Computed values

Task: estimate the DFT-HSE06 result for In2Ga3As3P2 (R3m).
Answer: computed energy gap 0.8 eV

Q: What does HSE12 give for BaAu2Ga2 (I4/mmm)?
A: The mean atomic volume is 23 A^3/atom.

Q: What does HSE06+D3 give for CH<sub>4</sub> (I-43m) (remark: doubtful: two programs disagree under rev-vdW-DF2)?
A: The lattice constant a is 4.544 Å.

Task: estimate the DFT-HSE06 result for Hf<sub>2</sub>CrN<sub>3</sub> (Immm).
Answer: computed energy gap 0.0 eV

Q: What does MACE-MPA-0 (machine-learned potential) give for MgCd<sub>3</sub>S<sub>4</sub> (P-43m)?
A: The mean atomic volume is 25 A^3/atom.

Task: estimate the r²SCAN+rVV10 result for V<sub>2</sub>PdN (R3m).
Answer: DOS near E<sub>F</sub> (about ±0.2 eV) 0.647 states/eV per atom and mean Fermi velocity ⟨v<sub>F</sub>⟩ 3.059 10⁵ m/s

Task: estimate the DFT-PBEsol result for Ta<sub>2</sub>Cu<sub>3</sub>IrAl<sub>2</sub> (P4mm).
Answer: mean atomic volume 14 A^3/atom

Q: What does DFT (LDA) give for BiGaO3 (Cm) (remark: doubtful)?
A: The mean atomic volume is 13 A^3/atom.

Q: What does rev-vdW-DF2 give for Au<sub>4</sub>H<sub>4</sub>SeS<sub>3</sub> (Cm) (remark: doubtful: it includes the strain energy of another functional's geometry)?
A: The mixing energy relative to AuHS and AuHSe in the Aem2 structure is 4.409 meV atom⁻¹.

Q: What does DFT-HSE06 give for TaZn<sub>5</sub> (P-62m) (keeping the TaAu<sub>5</sub> lattice)?
A: The DOS near E<sub>F</sub> (about ±0.2 eV) is 0.657 states/eV per atom.

Q: What does r²SCAN+D4 give for GaSiO<sub>3</sub> (P-31m)?
A: The mean atomic volume is 11 A^3/atom.

Q: What does r²SCAN+D3(BJ) give for pyrochlore Lu<sub>2</sub>Hf<sub>2</sub>O<sub>7</sub> (Fd-3m)?
A: The total (electronic + ionic) dielectric constant is 49.

Task: estimate the PET-MAD-S 1.6 (machine-learned potential) result for ScHfAu<sub>4</sub> (P4/mmm).
Answer: mean atomic volume 18 A^3/atom

Q: What does MS-PBEl give for Ti<sub>2</sub>RuRh (Fm-3m)?
A: The mean atomic volume is 15 A^3/atom.

Q: What does DFT-r2SCAN give for Sr<sub>4</sub>As<sub>2</sub>HBr (R-3m)?
A: The computed E<sub>g</sub> (direct) is 1.939 eV.

Task: estimate the Stillinger-Weber (force field) result for Hg2Zn3S4Se (Imm2) (remark: without LO-TO splitting).
Answer: top zone-centre optical mode 446 cm-1